| Crystal | System | Functional | Remark | Result |
|---|---|---|---|---|
| reaction TiCl$_4$* + SiCl$_3$* → TiCl$_3$* + SiCl$_4$* on the Si/Ti-terminated Ti$_5$Si$_3$(0001) surface | - | r²SCAN+rVV10//rev-vdW-DF2 | the same calculation in rev-vdW-DF2 missed its lab check; run without spin, with rev-vdW-DF2's change with spin added; the program warned about an electronic state; a much lower path may exist; only an estimate, as no saddle converged; further bonds break past the saddle | ΔE‡ from the separately adsorbed reactants 2.12 eV |
| the reaction Al(Me-amd)I2* → AlI2* + Me-amd* on Al-terminated Ni2Al3(10-11) | Me-amd: N,N'-dimethylacetamidinate | optB88-vdW//rev-vdW-DF2 | the same calculation in rev-vdW-DF2 missed its lab check; an adsorbate has partly split; only an estimate, as no saddle converged | forward activation barrier from the adsorbed reactant 1.20 eV |